Computed values

Task: estimate the r2SCAN+rVV10 result for a Cl atom (bonded to 3 Cu of the surface) of reacted Si2Cl6 (split into Cl5Si2 (on Cu) and Cl (on Cu)) on uncovered (111) face of copper (surface coverage 1.14 nm⁻²) (remark: other products may be lower).
Answer: length of the shortest bond from chlorine to surface copper 2.35 angstrom, longest Cl–Cu(surf) bond length 2.39 angstrom and height above the topmost non-hydrogen atom of the adsorbate-free surface 1.9 angstrom